Simulation summary

- isolated neutral Zn–Cd atom pair, lowest electronic state found, head-on collision, by centre-of-mass energy: scalar-relativistic r²SCAN (remark: not checked against measurements) distance of closest approach at 1 eV 2.209 Å, distance of closest approach at 3 eV 1.948 Å, distance of closest approach at 10 eV 1.651 Å, distance of closest approach at 30 eV 1.386 Å, distance of closest approach at 100 eV 1.112 Å, distance of closest approach at 300 eV 0.866 Å
- wurtzite GaN co-doped with Sr (4.17% of cation sites) and Ti (4.17% of cation sites), stress-free, one quasi-random Ga44Sr2Ti2N48 cell, single domain: DFT-HSE06 (remark: not checked against measurements) piezoelectric coefficient e33 0.81 C/m², piezoelectric coefficient e31 -0.37 C/m², piezoelectric coefficient e15 -0.29 C/m², e31,f -0.61 C/m²
- bixbyite diindium trioxide, C–H defect pair (C_O–H_i), charge -1, atom: O with 4 In at 2.09 to 2.36 Å, 2.8 Å from the defect: DFT-r2SCAN ground-state Bader charge of O -1.30 e, change in O Bader charge relative to the perfect crystal -0.01 e
- bare Mo(110), reaction MoO2Cl2 → MoO2Cl* + Cl* at a full inhibitor layer of hexanethiol (bound by HexSH → C6H13* + S* + ½ H2; 2.6 per nm²), less one molecule per cell,, 1.54 nm² cell: r²SCAN+rVV10 (remark: not checked against measurements) reaction energy to the adsorbed products, relative to the separated reactants -4.78 eV
- adsorbate-free Cu(100) surface, ordered monolayer of the thiol C11H24OS (R-SH → RS* + ½ H2, R = 11-hydroxyundecyl), 3.94 molecules per nm², 1 per cell: rev-vdW-DF2 (remark: this kind of calculation missed its lab check; without the metal adatoms that real thiolates bind; such tilts were far too large) inclination of the molecular tails to the surface normal 49 degrees
- formation of the B(PH3)⁺/H⁻ ion pair in electron collisions with free BH(PH3) molecules: CCSD(T)//ωB97X-D3(BJ) (remark: not checked against measurements) thermochemical onset at 0 K 9.77 eV
- Si(100) 2×1 with both atoms of every dimer bearing one H, etch step (*Si)2(*SiH)SiH + CF2(g) → (*Si)2SiH-CF2-*SiH (CF2 inserting into the Si-Si dimer bond), 1.18 nm² cell: HSE06-D3(BJ)//r²SCAN+rVV10 (remark: not checked against measurements) adsorption energy of the reactant in the initial state, negative when bound -0.15 eV, product energy with respect to the separated reactants -2.41 eV
- organosilicate glass (SiCOH) with CH2 as a quarter of its bridges (modelled as Si32C16O48H32), one NH3 molecule, at one cell's bottleneck, centred 0.84 Å from the nearest atom of the undisturbed glass, closest contact H to H 1.97 Å: transition-state theory on r²SCAN+rVV10 (remark: not checked against measurements; the glass is a bond-switching model; what the saddle joins is unconfirmed; a lower path may be missing; the top is approximate, as no saddle converged; uncertain by an order of magnitude or more; a real film may be far more permeable) log_10 of the 200 °C dilute-gas permeability through that cell, expressed in mol s⁻¹ m⁻¹ Pa⁻¹ -23.8, log_10 of the 400 °C dilute-gas permeability through that cell, expressed in mol s⁻¹ m⁻¹ Pa⁻¹ -21.2
- clean, dimerized Si0.5Ge0.5(100) with p(2x2) dimer buckling, C atom (in C2H6Al; bonded to 3 H and Al, and to Si of the surface) of reacted AlMe3 (split into C2H6Al (on Ge and Si) and CH3 (on Si)), coverage 0.82 per nm²: r²SCAN ΔSCF on r²SCAN+rVV10 geometries (remark: not checked against measurements; one random arrangement of the alloy; other products may be lower) C 1s photoelectron binding-energy shift ΔE_b, taking C bonded to 3 H and Al in gaseous (CH3)3Al as zero 0.54 eV, C 1s core-level shift in the initial-state approximation, referenced to C bonded to 3 H and Al in gaseous Al(CH3)3 2.92 eV, final-state (screening) part of the C 1s shift (relative to C bonded to 3 H and Al in gaseous AlMe3) -2.38 eV
- tritantalum pentanitride (#63), Sn at the Ta position (Sn_Ta), on the 8f site with 6 N neighbours at a mean 2.09 Å, with chemical potentials relative to the elements of 0 eV for Sn and -1.68 eV for Ta: r²SCAN with HSE06 band edges (remark: not checked against measurements) defect formation energy of the +3 charge state for E_F at the valence band edge 2.88 eV, defect formation energy of the +2 charge state for E_F at the valence band edge 3.78 eV, defect formation energy of the -1 charge state for E_F at the valence band edge 4.71 eV, formation energy with the Fermi level at midgap 3.58 eV
- the gas-phase reaction Al(CH2CHCH2)I2 → AlHI2 + CH2CCH2: optB88-vdW//PBE0-D3(BJ) (remark: the same calculation in ωB97M-V missed its lab check on main-group barriers) one-step enthalpy of activation, 298 K 161.7 kJ mol⁻¹
- tetragonal (P42/nmc) ZrO2 with Ge on 12.5% of the cation sites, with the dopants clustered on neighbouring sites, stress-free, Zr28Ge4O64 cell: DFT (LDA) (remark: not checked against measurements) minimum pseudocubic lattice parameter 5.000 Å, intermediate pseudo-cubic cell parameter 5.005 Å, largest of the three pseudocubic cell lengths 5.133 Å
- gas-phase dissociative electron attachment e⁻ + PH2(tBu) → PH(tBu) + H⁻: B2GP-PLYP-D3(BJ)//ωB97X-D3(BJ) (remark: not checked against measurements) thermochemical onset at 0 K 2.85 eV
- Au (Fm-3m), free-standing 0.73 nm thick (110) film, 5 atomic layers, 300 K, current along [1-10]: PBEsol + non-self-consistent spin-orbit coupling on rescaled r²SCAN geometries (remark: not checked against measurements) ballistic conductance per width G/W at -0.2 eV relative to the Fermi level 8.97 G₀/nm, ballistic conductance per width G/W at -0.1 eV relative to the Fermi level 9.16 G₀/nm, ballistic conductance per width G/W at +0.1 eV relative to the Fermi level 9.34 G₀/nm, ballistic conductance per width G/W at +0.2 eV relative to the Fermi level 8.85 G₀/nm
- polar orthorhombic (Pca21) ZrO2 with Cd on 3.12% of the cation sites and compensating vacancies on 1.56% of the O sites, stress-free, one quasi-random Zr31CdO63 cell, single domain, axis 1 the long one and 3 along the polarization as counted from fluorite: DFT-HSE06 (remark: not checked against measurements) d33 -1.1 pm/V, d31 -3.7 pm/V, d32 -2.8 pm/V, d15 -3.6 pm/V, d24 7.3 pm/V, d33,f (clamped film, along c) -3.05 pm/V
- slab model of the tetragonal HfO2 (110) surface (P42/nmc, free-standing, 6 cation layers), indexed on a 3.6 × 3.6 × 5.2 Å cell, at -1.5% biaxial strain, bare: one-shot HSE06 on r²SCAN+rVV10 orbitals and geometries (remark: not checked against measurements) bulk energy difference ΔE (equally strained parent crystal minus unstrained monoclinic P21/c) 181.1 meV per cation